HSE06 run on Fe5Ni6Al (Immm), -0.75% uniaxial strain along [001] finished: net spin moment = 1.6 μB/atom